First-principles data

r2SCAN on HSE06 geometries gives the In_Si–Au_Si pair in diamond cubic Si (Fd-3m, no. 227) (charge -1, spin 1/2, about Cs symmetry, nucleus: Si with 4 Si at 2.36 Å, 3.82 Å from the atom with the most spin, mean of 2 alike) (remark: the isotropic part lacks core polarization) an isotropic ²⁹Si hyperfine coupling a of -25.6 MHz and an axial ²⁹Si hyperfine coupling b (A∥ = a + 2b) of -3.90 MHz.